First-principles data

TaNaO₃ (space group R3m, rhombohedral)
functional: r2SCAN meta-GGA
ε∞: 4.55

NaVO2F2 (space group P21)
functional: r2SCAN meta-GGA
ε∞: 3.19
minimum optical vibrational frequency: 74 cm-1
highest Γ-point phonon frequency including LO–TO splitting: 1095 cm-1
Na vibrational wavenumber (in phase with its own images): 200 cm-1

Rb₂LiScB₂O₆ (space group P3̄m1, trigonal)
functional: HSE06 hybrid DFT
ε∞: 2.96
lowest Γ-point optical vibrational wavenumber: -136 cm-1
highest Γ-point phonon frequency including LO–TO splitting: 1324 cm-1

LuBO₃ (space group Cmcm, orthorhombic)
functional: r2SCAN meta-GGA
ε∞: 3.21
lowest Γ-point optical vibrational wavenumber: 47 cm-1
highest Γ-point phonon frequency including LO–TO splitting: 1434 cm-1

Mg₃TeO₆ (space group R3, rhombohedral)
functional: r2SCAN meta-GGA
ε∞: 3.23
lowest Γ-point optical vibrational wavenumber: 224 cm-1
highest Γ-point phonon frequency including LO–TO splitting: 771 cm-1
average frequency of the IR-active modes: 350 cm-1

LaSBr (space group P2₁/c, monoclinic)
functional: r2SCAN meta-GGA
ε∞: 4.88

PdNa₂F₆ (space group P321, trigonal)
functional: r2SCAN meta-GGA
ε∞: 2.26
lowest Γ-point optical vibrational wavenumber: 39 cm-1
highest Γ-point phonon frequency including LO–TO splitting: 638 cm-1

MgYLiSb₂ (space group P3m1, trigonal)
functional: r2SCAN meta-GGA
ε∞: 11.37
lowest Γ-point optical vibrational wavenumber: 86 cm-1
highest Γ-point phonon frequency including LO–TO splitting: 323 cm-1

PbWO3(TeO3) (space group Cm)
functional: r2SCAN meta-GGA
ε∞: 4.87
lowest Γ-point optical vibrational wavenumber: 48 cm-1
highest Γ-point phonon frequency including LO–TO splitting: 870 cm-1

MgSb2O4 (space group P42/mbc)
functional: r2SCAN meta-GGA
ε∞: 4.21
lowest Γ-point optical vibrational wavenumber: 57 cm-1
highest Γ-point phonon frequency including LO–TO splitting: 751 cm-1
average frequency of the IR-active modes: 170 cm-1

LiPaN2 (space group I41/amd)
functional: r2SCAN meta-GGA
ε∞: 7.52
lowest Γ-point optical vibrational wavenumber: 129 cm-1
highest Γ-point phonon frequency including LO–TO splitting: 735 cm-1

TaRbOCl₄ (space group Pmn2₁, orthorhombic)
functional: r2SCAN meta-GGA
ε∞: 3.37

Al₂NaKO₄ (space group I4̄, tetragonal)
functional: r2SCAN meta-GGA
ε∞: 2.56
minimum optical vibrational frequency: 107 cm-1
highest Γ-point phonon frequency including LO–TO splitting: 924 cm-1
dielectric factor 1/ε∞ − 1/ε0 in the Fröhlich coupling: 0.275

LuRb₂CsF₆ (space group P2₁/c, monoclinic)
functional: r2SCAN meta-GGA
ε∞: 2.08
lowest Γ-point optical vibrational wavenumber: 21 cm-1
highest Γ-point phonon frequency including LO–TO splitting: 480 cm-1

BaI₂ (space group Fm3̄m, cubic)
functional: r2SCAN meta-GGA
ε∞: 3.60

BaCO3 (space group R3m)
functional: r2SCAN meta-GGA
ε∞: 2.78
lowest Γ-point optical vibrational wavenumber: 151 cm-1
highest Γ-point phonon frequency including LO–TO splitting: 1525 cm-1
average frequency of the IR-active modes: 167 cm-1

ZnSe₂C₂N₂ (space group I4̄, tetragonal)
functional: r2SCAN meta-GGA
ε∞: 3.62

KB5C (space group P4/nmm)
functional: r2SCAN meta-GGA
ε∞: 5.74
lowest Γ-point optical vibrational wavenumber: 185 cm-1
highest Γ-point phonon frequency including LO–TO splitting: 1259 cm-1

Cu₃TlS₂ (space group C2/m, monoclinic)
functional: r2SCAN meta-GGA
ε∞: 11.48
lowest Γ-point optical vibrational wavenumber: -18 cm-1
highest Γ-point phonon frequency including LO–TO splitting: 328 cm-1

zircon-type VScO₄ (space group I4₁/amd, tetragonal)
functional: GGA-PBEsol
ε∞: 5.10
lowest Γ-point optical vibrational wavenumber: 99 cm-1
highest Γ-point phonon frequency including LO–TO splitting: 957 cm-1
width of the negative-permittivity region between 770 and 1250 cm⁻¹: 139 cm-1

TlIF₄ (space group C2/m, monoclinic)
functional: HSE06 hybrid DFT
ε∞: 2.49
lowest Γ-point optical vibrational wavenumber: 38 cm-1
highest Γ-point phonon frequency including LO–TO splitting: 529 cm-1

3R-AlAgO₂
functional: HSE06 hybrid DFT
ε∞: 4.87
lowest Γ-point optical vibrational wavenumber: 95 cm-1
highest Γ-point phonon frequency including LO–TO splitting: 831 cm-1

BaLi₅F₇ (space group P31c, trigonal)
functional: r2SCAN meta-GGA
ε∞: 2.13
lowest Γ-point optical vibrational wavenumber: 45 cm-1
highest Γ-point phonon frequency including LO–TO splitting: 669 cm-1
average frequency of the IR-active modes: 84 cm-1

CaLi₂SiO₄ (space group I4̄2m, tetragonal)
functional: r2SCAN meta-GGA
ε∞: 2.90
lowest Γ-point optical vibrational wavenumber: 193 cm-1
highest Γ-point phonon frequency including LO–TO splitting: 1002 cm-1
average frequency of the IR-active modes: 252 cm-1